Computed values

| Crystal | Symmetry | Functional | Electronic DOS in a window of about ±0.2 eV centered on the Fermi energy [states/eV per atom] |
|---|---|---|---|
| SrAl<sub>2</sub>Zn<sub>2</sub>Ga<sub>2</sub> | R-3m, No. 166 | optB88-vdW | 0.325 |